When a sheet of TaPtS3Se (+1% biaxial strain in its plane) is calculated with GGA-PBE, the density of states within about 0.2 eV of the Fermi energy is 0.632 states/eV per atom. We ran DFT-LDA on CsCl-type ScRu (biaxial ε_∥ = +3%, (111) plane) and found that its density of states within about 0.2 eV of the Fermi energy is 0.928 states/eV per atom, its Fermi-surface average of v_F is 4.999 10⁵ m/s, its strain-induced change in total energy is 19.59 meV/atom and its mean in-plane normal stress in the tension-positive convention is 6.347 GPa.